Task: estimate the PBEsol result for neutral V<sub>Ti</sub> in orthorhombic ordered Zr<sub>0.5</sub>Ti<sub>0.5</sub>O<sub>2</sub> [Pmc2<sub>1</sub>] (vs. pure elements, 24 atoms/cell).
Answer: formation enthalpy 15.87 eV

Q: What does PET-MAD-S 1.6 (machine-learned potential) give for neutral As<sub>In</sub> in WZ indium(III) arsenide (in-plane strain: -3% biaxial, plane: (0001), cell size: 36 atoms, μ_In at the In-rich limit)?
A: The formation enthalpy is 2.49 eV.

Q: What does LDA give for a neutral Cr vacancy (6-fold site) in a sheet of Cr3AlO4Cl4 (24-atom cell, from the pure elements) (remark: doubtful: it includes the strain energy of another functional's geometry)?
A: The formation enthalpy is 3.27 eV.

Q: What does r²SCAN give for a neutral O vacancy (site 1 of 3) in Ta2O5 [Cmmm] (under -1% of biaxial strain in the (001) plane, 28-atom cell, Ta-rich) (remark: doubtful: it includes the strain energy of another functional's geometry)?
A: The formation enthalpy is 1.87 eV.

Q: What does MACE-MPA-0+D3(BJ) (machine-learned potential) give for neutral V<sub>Al</sub> in tetragonal BaLaAlO<sub>4</sub> [I4mm] (vs. pure elements, 35 atoms/cell)?
A: The formation enthalpy is 9.92 eV.

Task: estimate the LDA result for neutral S<sub>Mo</sub> (next to 6 Te) in trigonal ordered MoS<sub>0.5</sub>Te<sub>1.5</sub> [P3m1] (vs. pure elements, 24 atoms/cell) (remark: doubtful: it includes the strain energy of another functional's geometry).
Answer: formation enthalpy 2.16 eV

Q: What does RPBE give for neutral Al<sub>Ag</sub> (site 2 of 2) in tetragonal Ag<sub>2</sub>AlGaSe<sub>4</sub> [I-4] (vs. pure elements, 40 atoms/cell) (remark: doubtful: it includes the strain energy of another functional's geometry)?
A: The formation enthalpy is 1.41 eV.

Task: estimate the RPBE result for neutral V<sub>O</sub> (next to 2 Hf and 1 Zr) in orthorhombic ordered Hf<sub>0.5</sub>Zr<sub>0.5</sub>O<sub>2</sub> [Cmmm] (vs. pure elements, 24 atoms/cell) (remark: doubtful: it includes the strain energy of another functional's geometry).
Answer: formation enthalpy 6.45 eV